[RPA@r²SCAN] ordered Mg0.5Cd0.5S (P-4m2): energy of mixing from MgS and CdS in the F-43m structure = 7.903 meV/atom
[PET-MAD-S 1.6 (machine-learned potential)] ordered Mg0.25Cd0.75S (P-43m): energy of mixing from MgS and CdS in the F-43m structure = -1.142 meV/atom